First-principles data

| crystal | symmetry | system | method | remark | result |
|---|---|---|---|---|---|
| AuAgAl2 | P4/mmm | - | DFT-r2SCAN | - | density of states within about 0.2 eV of the Fermi level 0.254 states/eV per atom; Drude plasma energy (mean over directions) 8.200 eV; Drude plasma energy (in the basal plane) 9.221 eV; Drude plasma energy (along c) 5.630 eV; resistivity times mean free path, ρλ (mean over directions) 9.843 10⁻¹⁶ Ω m²; resistivity times mean free path, ρλ (in the basal plane) 7.922 10⁻¹⁶ Ω m² |
| MgMnC2O6 | R-3, #148 | (10-10) biaxial strain, ε = -1.5% | DFT-PBEsol | without LO-TO splitting | top optical phonon 1435 cm⁻¹ |